tetragonal AuPd₂In (space group P4/mmm, No. 123)
functional: PET-OMAD-S (machine-learned potential)
remark: without LO-TO splitting
highest phonon wavenumber at q = 0 (without LO–TO splitting): 185 cm^-1

orthorhombic ordered In₀.₂Ga₀.₂Al₀.₆As (space group Imm2, No. 44), in the InGaAl₃P₅ lattice
functional: r2SCAN
ε_s: 10.6

tetragonal Sc₂InY₂N₅ (space group I4mm, No. 107)
functional: PBEsol
calculated energy band gap: 0.23 eV

Zn3PI3 (space group Pm)
functional: LDA
harmonic average of the effective mass of holes over crystal directions: 0.369 m0

Ti6Nb3NiPd2 (space group Cmmm)
functional: PBEsol
lowest zone-center optical phonon frequency (negative if imaginary): 82.51 cm^-1

GaAl6BN8 (space group P-4m2)
functional: PBEsol
lowest zone-center optical phonon frequency (negative if imaginary): 195.8 cm^-1
average high-frequency dielectric constant: 4.909
average κ_L at 300 K: 63.67 W/(m·K)
lattice contribution to the thermal conductivity normal to the c axis at 300 K: 64.55 W/(m·K)
lattice thermal conductivity parallel to c (300 K): 61.92 W/(m·K)
average lattice thermal conductivity of the isotopically pure crystal at 300 K: 65.53 W/(m·K)

tetragonal Ta₂CrRu (space group P4/mmm, No. 123)
functional: BLYP
lowest zone-center optical phonon frequency (negative if imaginary): 87.54 cm^-1

tetragonal NbIn₂ (space group P4/mmm, No. 123)
functional: vdW-DF-C09
formation energy: 0.01 eV/atom

monoclinic ordered Ba₀.₅Sr₀.₅ZnIn (space group Cm, No. 8)
functional: r2SCAN
volume per atom: 28.1 Å3/atom

B2AsSb (space group P-4m2)
functional: PBEsol
elastic stiffness coefficient c33: 230.6 GPa
elastic stiffness coefficient c44: 119.3 GPa
polycrystalline Poisson's ratio ν (Hill average): 0.170
empirical-model Hv: 15.35 GPa
polycrystalline P-wave velocity: 6.660 km s⁻¹
speed of sound (shear waves, polycrystal): 4.199 km s⁻¹

trigonal Na₂CaO₂ (space group P3̄m1, No. 164)
functional: r2SCAN
remark: doubtful
harmonic average of the effective mass of holes over crystal directions: 2.067 m0

tetragonal LuMo₅ (space group P4/mmm, No. 123), in the LaMo₅ lattice
functional: PET-OMat-S (machine-learned potential)
remark: without LO-TO splitting
highest phonon wavenumber at q = 0 (without LO–TO splitting): 211 cm^-1